DFT results

- CaNiIn2 in Cmcm, r2SCAN structure, axes a < c < b: HSE06 + Boltzmann transport with a constant relaxation time (remark: the same calculation in r2SCAN missed its lab check on Hall coefficients for a constant mean free path; a component's sign depends on the scattering that is assumed) ordinary weak-field Hall coefficient at 295 K (negative if electron-like) (field along a) 0.237 ×10⁻¹⁰ m³/C, ordinary weak-field Hall coefficient at 295 K (negative if electron-like) (field along b) 2.59 ×10⁻¹⁰ m³/C, ordinary weak-field Hall coefficient at 295 K (negative if electron-like) (field along c) 0.481 ×10⁻¹⁰ m³/C, ordinary weak-field Hall coefficient at 295 K (negative if electron-like) (averaged over directions) 1.10 ×10⁻¹⁰ m³/C
- low-density amorphous structure of InGaZnO4 at 5.53 grams per cubic centimetre, O atom (bonded to 2 Ga and 1 Zn at 1.84 to 2.02 Å), defect-free, quenched sample 7: LAK on r²SCAN geometries (remark: such values missed their lab check; a learned potential made the glass) quadrupole coupling C_Q of ¹⁷O 3.76 MHz